Computed values

crystal	symmetry	system	functional	remark	result
Ru	P63/mmc, hexagonal	suspended (10-10)-oriented film, 1.88 nm in thickness,, 16-atomic-layer slab, Ru-terminated on both sides with an unrelaxed first interlayer spacing of 0.78 Å	RPBE on rescaled r2SCAN geometries	functionals differ widely on its moments	max. site magnetic moment 0.25 μ_B; lowest site magnetic moment (largest moment taken as positive) -0.01 μ_B; net magnetic moment per 16-atom cell (sum of atomic moments) 0.64 μ_B
Co	Fm-3m, cubic	free-standing wire, 0.61 nm across and running along [110],, 7 atoms per unit cell	DFT-PBEsol	a lower magnetic state may have been missed	max. site magnetic moment 1.79 μ_B; lowest site magnetic moment (largest moment taken as positive) 1.66 μ_B; net magnetic moment per 7-atom cell (sum of atomic moments) 12.34 μ_B
NbAs	I41md	free-standing 0.68 nm thick (112) film, 6 atomic layers, unlike faces with the top one Nb-terminated	PBEsol on rescaled r2SCAN geometries	functionals differ widely on its moments	max. site magnetic moment 0.41 μ_B; lowest site magnetic moment (largest moment taken as positive) 0.00 μ_B; net magnetic moment per 12-atom cell (sum of atomic moments) 1.40 μ_B
Si2Ti	Cmcm, orthorhombic	free-standing wire, 0.55 nm across and running along [100],, Ti2Si4 per period, 6 atoms in total	RPBE on rescaled r2SCAN geometries	-	max. site magnetic moment 0.32 μ_B; lowest site magnetic moment (largest moment taken as positive) -0.01 μ_B; net magnetic moment per 6-atom cell (sum of atomic moments) 0.52 μ_B
Nb	Im-3m, cubic	free-standing wire, 0.79 nm across and running along [100],, 9 atoms per unit cell	DFT-r2SCAN	magnetic here, unlike the bulk, perhaps spuriously; functionals differ widely on its moments; another spin state competes	max. site magnetic moment 0.48 μ_B; lowest site magnetic moment (largest moment taken as positive) 0.03 μ_B; net magnetic moment per 9-atom cell (sum of atomic moments) 2.47 μ_B
Al3Ti	I4/mmm, tetragonal	free-standing wire, 0.61 nm across and running along [001],, D022 structure, 16 atoms per repeat, as Al12Ti4	DFT-r2SCAN	partly reconstructed from the ideal cut; magnetic here, unlike the bulk, perhaps spuriously	max. site magnetic moment 1.34 μ_B; lowest site magnetic moment (largest moment taken as positive) -1.09 μ_B; net magnetic moment per 16-atom cell (sum of atomic moments) 1.71 μ_B
PTa	I41md, tetragonal	suspended (001)-oriented film, 1.14 nm in thickness,, 8 atomic layers thick, inequivalent surfaces, Ta termination on top	PBEsol on rescaled r2SCAN geometries	functionals differ widely on its moments	max. site magnetic moment 0.00 μ_B
CW	P-6m2, hexagonal	suspended (10-10)-oriented film, 1.26 nm in thickness,, 10 atomic layers thick, inequivalent surfaces, C termination on top	PBEsol on rescaled r2SCAN geometries	functionals differ widely on its moments	max. site magnetic moment 0.00 μ_B
TiAl	P4/mmm	free-standing 0.69 nm thick (111) film, indices of the four-atom cell, 3 atomic layers	PBEsol on rescaled r2SCAN geometries	functionals differ widely on its moments; another spin state competes	max. site magnetic moment 0.11 μ_B; lowest site magnetic moment (largest moment taken as positive) 0.00 μ_B; net magnetic moment per 6-atom cell (sum of atomic moments) 0.25 μ_B
Rh	Fm-3m, cubic	suspended (111)-oriented film, 0.22 nm in thickness,, thickness of 1 atomic plane	PBEsol on rescaled r2SCAN geometries	-	max. site magnetic moment 1.20 μ_B; net magnetic moment per 1-atom cell (sum of atomic moments) 1.20 μ_B
CoSi	P213, cubic	suspended (100)-oriented film, 0.66 nm in thickness,, 12 atomic planes, top and bottom both Co/Si-terminated, each 0.87 Å from the next Co/Si layer inward as cut, ordered overlayer of 5.2 F adatoms per nm² on the upper surface	RPBE on rescaled r2SCAN geometries	functionals differ widely on its moments	max. site magnetic moment 0.31 μ_B; lowest site magnetic moment (largest moment taken as positive) -0.12 μ_B; net magnetic moment per 13-atom cell (sum of atomic moments) 1.02 μ_B
Al3Sc	Pm-3m, cubic	free-standing wire, 0.61 nm across and running along [111],, Al9Sc3 per period, 12 atoms in total	DFT-r2SCAN	magnetic here, unlike the bulk, perhaps spuriously; functionals differ widely on its moments; another spin state competes	max. site magnetic moment 0.46 μ_B; lowest site magnetic moment (largest moment taken as positive) 0.01 μ_B; net magnetic moment per 12-atom cell (sum of atomic moments) 2.13 μ_B
Mo3Al	Pm-3n	free-standing 0.19 nm thick (100) film, 1 atomic layer, both faces Al/Mo-terminated	DFT-r2SCAN	magnetic here, unlike the bulk, perhaps spuriously; functionals differ widely on its moments	max. site magnetic moment 1.69 μ_B; lowest site magnetic moment (largest moment taken as positive) -1.69 μ_B; net magnetic moment per 3-atom cell (sum of atomic moments) 0.00 μ_B
MoP	P-6m2, hexagonal	free-standing wire, 0.95 nm across and running along [2-1-10],, Mo8P8 per period, 16 atoms in total	DFT-r2SCAN	magnetic here, unlike the bulk, perhaps spuriously	max. site magnetic moment 0.98 μ_B; lowest site magnetic moment (largest moment taken as positive) -0.21 μ_B; net magnetic moment per 16-atom cell (sum of atomic moments) 1.26 μ_B
Cu	Fm-3m, cubic	suspended (111)-oriented film, 1.86 nm in thickness,, thickness: 9 atomic layers, adsorbate: O (ordered, top side only), coverage: 9 atoms/nm²	RPBE on rescaled r2SCAN geometries	functionals differ widely on its moments	max. site magnetic moment 0.00 μ_B
SiTi	Pnma, orthorhombic	free-standing wire, 0.76 nm across and running along [100],, Ti10Si10 per period, 20 atoms in total	DFT-r2SCAN	magnetic here, unlike the bulk, perhaps spuriously; functionals differ widely on its moments	max. site magnetic moment 0.78 μ_B; lowest site magnetic moment (largest moment taken as positive) -0.20 μ_B; net magnetic moment per 20-atom cell (sum of atomic moments) 2.64 μ_B
Os	P63/mmc	free-standing 1.23 nm diameter [2-1-10] nanowire, 23 atoms per repeat	PBEsol on rescaled r2SCAN geometries	functionals differ widely on its moments; its moments gain little, and may vanish with more k-points	max. site magnetic moment 0.00 μ_B
Ge	Fd-3m, cubic	decohesion at a (111) layer of interstitial hydrogen atoms, 1 H per 2 primitive in-plane unit cells (planar density 3.58 × 10¹⁴ cm⁻²), electrically neutral cell, fracture plane between layers initially 2.46 Å apart	DFT-r2SCAN	-	maximum local magnetic moment at a rigid opening of 0.25 Å 0.15 μ_B; maximum local magnetic moment at a rigid opening of 0.45 Å 0.19 μ_B; maximum local magnetic moment at a rigid opening of 0.65 Å 0.21 μ_B; maximum local magnetic moment at a rigid opening of 0.9 Å 0.23 μ_B; maximum local magnetic moment at a rigid opening of 1.4 Å 0.24 μ_B; maximum local magnetic moment at a rigid opening of 2.2 Å 0.25 μ_B
ZrC	Fm-3m	cleavage on the (111) plane, cut between atomic planes 1.36 Å apart, with Zr outermost on one side and C on the other	DFT-r2SCAN	the electronic state may change as the cut opens; r2SCAN probably overstates the clean faces' magnetism	maximum local magnetic moment at a rigid opening of 1.05 Å 0.37 μ_B; maximum local magnetic moment at a rigid opening of 1.4 Å 0.58 μ_B; maximum local magnetic moment at a rigid opening of 1.9 Å 0.16 μ_B; maximum local magnetic moment at a rigid opening of 2.6 Å 0.91 μ_B; maximum local magnetic moment at a rigid opening of 3.6 Å 0.54 μ_B; largest site magnetic moment with the two halves moved rigidly far apart 0.52 μ_B
AlRu	Pm-3m, cubic	suspended (110)-oriented film, 1.05 nm in thickness,, thickness: 5 atomic layers, adsorbate: H (ordered, top side only), coverage: 7.9 atoms/nm²	DFT-r2SCAN	magnetic here, unlike the bulk, perhaps spuriously; functionals differ widely on its moments	max. site magnetic moment 0.41 μ_B; lowest site magnetic moment (largest moment taken as positive) -0.04 μ_B; net magnetic moment per 11-atom cell (sum of atomic moments) 0.46 μ_B
CoSi2	Fm-3m, cubic	free-standing wire, 0.46 nm across and running along [110],, Co2Si3 per period, 5 atoms in total	DFT-r2SCAN	magnetic here, unlike the bulk, perhaps spuriously; functionals differ widely on its moments; a lower magnetic state may have been missed	max. site magnetic moment 1.16 μ_B; lowest site magnetic moment (largest moment taken as positive) -0.77 μ_B; net magnetic moment per 5-atom cell (sum of atomic moments) 0.32 μ_B
AlN	P63mc, hexagonal	decohesion at a (10-10) layer of interstitial hydrogen atoms, wurtzite, 1.62 H atoms/nm² (1 per 4 primitive surface cells), charge-neutral supercell, cleaved across an interlayer spacing of 1.79 Å, both faces terminated by Al and N	DFT-r2SCAN	-	maximum local magnetic moment at a rigid opening of 0.25 Å 0.30 μ_B; maximum local magnetic moment at a rigid opening of 0.45 Å 0.29 μ_B; maximum local magnetic moment at a rigid opening of 0.65 Å 0.28 μ_B; maximum local magnetic moment at a rigid opening of 0.9 Å 0.26 μ_B; maximum local magnetic moment at a rigid opening of 1.4 Å 0.23 μ_B; maximum local magnetic moment at a rigid opening of 2.2 Å 0.19 μ_B
Ta	Im-3m	free-standing 0.57 nm diameter [111] nanowire, 4 atoms per repeat	DFT-r2SCAN	partly reconstructed from the ideal cut; magnetic here, unlike the bulk, perhaps spuriously	max. site magnetic moment 0.26 μ_B; lowest site magnetic moment (largest moment taken as positive) 0.10 μ_B; net magnetic moment per 4-atom cell (sum of atomic moments) 0.71 μ_B
C	Fd-3m, cubic	decohesion at a (111) layer of interstitial hydrogen atoms, 1 H per primitive in-plane unit cell (planar density 18.24 × 10¹⁴ cm⁻²), electrically neutral cell, fracture plane between layers originally 1.54 Å apart	DFT-r2SCAN	the electronic state may change as the cut opens; the guests by themselves already part the crystal	maximum local magnetic moment at a rigid opening of 0.25 Å 0.51 μ_B; maximum local magnetic moment at a rigid opening of 0.45 Å 0.51 μ_B; maximum local magnetic moment at a rigid opening of 0.65 Å 0.51 μ_B; maximum local magnetic moment at a rigid opening of 0.9 Å 0.51 μ_B; maximum local magnetic moment at a rigid opening of 1.4 Å 0.52 μ_B; maximum local magnetic moment at a rigid opening of 2.2 Å 0.52 μ_B
NbSi2	P6222	free-standing 0.22 nm thick (0001) film, 1 atomic layer	RPBE on rescaled r2SCAN geometries	-	max. site magnetic moment 1.29 μ_B; lowest site magnetic moment (largest moment taken as positive) 0.00 μ_B; net magnetic moment per 3-atom cell (sum of atomic moments) 1.29 μ_B
Pd2Si	P-62m, hexagonal	free-standing wire, 0.47 nm across and running along [2-1-10],, Pd5Si3 per period, 8 atoms in total	RPBE on rescaled r2SCAN geometries	partly reconstructed from the ideal cut; functionals differ widely on its moments	max. site magnetic moment 0.11 μ_B; lowest site magnetic moment (largest moment taken as positive) 0.03 μ_B; net magnetic moment per 8-atom cell (sum of atomic moments) 0.62 μ_B
SiC	P63mc	cleavage through a sheet of interstitial H in the (0001) plane, 4H polytype, 12.2 H per nm² or 1 per primitive cell of the plane, neutral cell, cut between atomic planes 1.89 Å apart, with Si outermost on one side and C on the other	DFT-r2SCAN	the guests by themselves already part the crystal	maximum local magnetic moment at a rigid opening of 0.25 Å 0.26 μ_B; maximum local magnetic moment at a rigid opening of 0.45 Å 0.27 μ_B; maximum local magnetic moment at a rigid opening of 0.65 Å 0.27 μ_B; maximum local magnetic moment at a rigid opening of 0.9 Å 0.27 μ_B; maximum local magnetic moment at a rigid opening of 1.4 Å 0.27 μ_B; maximum local magnetic moment at a rigid opening of 2.2 Å 0.27 μ_B
Mo	Im-3m, cubic	suspended (100)-oriented film, 0.47 nm in thickness,, 3-layer slab	DFT-r2SCAN	magnetic here, unlike the bulk, perhaps spuriously	max. site magnetic moment 1.10 μ_B; lowest site magnetic moment (largest moment taken as positive) -0.38 μ_B; net magnetic moment per 3-atom cell (sum of atomic moments) 1.82 μ_B
RhAl	Pm-3m	free-standing 1.94 nm thick (100) film, 13 atomic layers, both faces Al-terminated	PBEsol on rescaled r2SCAN geometries	-	max. site magnetic moment 0.12 μ_B; lowest site magnetic moment (largest moment taken as positive) 0.00 μ_B; net magnetic moment per 13-atom cell (sum of atomic moments) 0.42 μ_B
NbP	I41md	free-standing 1.09 nm thick (112) film, 10 atomic layers, unlike faces with the top one Nb-terminated	RPBE on rescaled r2SCAN geometries	functionals differ widely on its moments	max. site magnetic moment 0.00 μ_B
NTi	Fm-3m, cubic	(110) cleavage, titanium and nitrogen in the top layer of each fracture surface, split between planes spaced 1.50 Å apart	DFT-r2SCAN	r2SCAN probably overstates the clean faces' magnetism	maximum local magnetic moment at a rigid opening of 1.9 Å 0.44 μ_B; maximum local magnetic moment at a rigid opening of 2.6 Å 0.46 μ_B; maximum local magnetic moment at a rigid opening of 3.6 Å 0.47 μ_B; largest site magnetic moment with the two halves moved rigidly far apart 0.47 μ_B
AsTa	I41md, tetragonal	free-standing wire, 1.24 nm across and running along [100],, Ta12As12 per period, 24 atoms in total	DFT-r2SCAN	partly reconstructed from the ideal cut; magnetic here, unlike the bulk, perhaps spuriously; its moments gain little, and may vanish with more k-points	max. site magnetic moment 0.30 μ_B; lowest site magnetic moment (largest moment taken as positive) -0.25 μ_B; net magnetic moment per 24-atom cell (sum of atomic moments) 0.02 μ_B